monoclinic La4Zn4InGa3 (space group Pm); DFT-r2SCAN; average distance from the Ga site to the atoms in its nearest-neighbour shell 3.023 Å
monoclinic TiPt2Al5 (space group P2/m); DFT-HSE06; average volume per atom 15.1 Å³/atom
hexagonal Cs4RbKBi2 (space group P-62m); DFT-HSE06; ΔHf -0.42 eV per atom
tetragonal Ta4ZrFe5 (space group P4/mmm), under 6 GPa pressure; DFT-PBEsol; shear sound speed (polycrystalline) 2.368 km s⁻¹; Debye temperature derived from elastic moduli 330.9 K
tetragonal SrEu4Mg (space group P4/mmm), same cell size and shape as SrCa4Mg; DFT-PBEsol; mean nearest-neighbour distance 3.632 Å; average distance from the Eu site to its 13 nearest neighbors 3.857 Å
monoclinic KLiCdSe2 (space group C2/m); DFT-HSE06; ΔHf -1.14 eV per atom
hexagonal Ba3As2P (space group P-62m); DFT-r2SCAN (remark: doubtful); harmonic average of the effective mass of holes over crystal directions 0.772 m_e
Rh3IrAl4 (space group P4/mmm), -1% biaxial strain in the (110) plane; DFT-HSE06; calculated E_gap 0.00 eV
Mg3Zn2STe4 (space group R3m); HISS; calculated direct band gap 2.011 eV; harmonic average of the effective mass of holes over crystal directions 0.398 m_e
orthorhombic CrFeH (space group Pmma); HISS; calculated E_gap 0.00 eV
Ni7Pd2 (space group P-62m); DFT-r2SCAN (remark: doubtful: the result may have an error that comes from the set-up or the analysis); lowest q = 0 optical phonon frequency ν_opt (minus sign if imaginary) -473.0 cm-1
monoclinic Li2HfZr3N6 (space group Cm), under 2 GPa pressure; DFT-PBEsol; calculated E_gap 1.70 eV